Simulation summary

Within r2SCAN, the (11-20) face of YbHgSn (P63mc) (outermost layer YbHgSn, subsurface YbHgSn) is found to have a specific surface energy of 0.82 J m⁻².
Within r2SCAN, HfGeO4 (I41/a) is found to have a calculated bandgap energy of 5.00 eV.
A nitrogen substitutional on oxygen (NO) in KNa2BO3 (Pmmn) (site 4f at 0.54 0.25 0.66) was studied in r2SCAN with HSE06 band edges, where its full width at half maximum of the emission band at room temperature for hole capture at charge -1 equals 0.74 eV.
Within r2SCAN with HSE06 band edges, Ga on Si's site in beta-MoSi2 (P6222) (remark: Its formation energy is below zero at every Fermi level, so either the crystal takes up this defect in bulk, or a competing phase that would limit it isn't listed) is found to have an acceptor level (0/-1) above Ev of 0.00 eV and an acceptor level (0/-1) below Ec of 0.54 eV.